Calculated properties

At the DFT-HSE06 level, HgZn$_{4}$Te$_{5}$ (I-4) shows a calculated minimum direct band gap of 1.65 eV, a mass density of 6.06 g cm⁻³ and an energy relative to competing phases of 4 meV atom⁻¹.